{"compound": "HfSnS4", "space_group": "No. 65", "system": "+1% equibiaxial strain in (001)", "method": "GGA-PBE", "mean atomic volume [A^3/atom]": 23.7}